Computed values

1. BeF2 (I-43m): r2SCAN (remark: without LO-TO splitting) highest zone-center phonon frequency 916 cm⁻¹
2. HfZr₂O₆ (P4₂/nmc): r2SCAN (remark: without LO-TO splitting) highest zone-center phonon frequency 658 cm⁻¹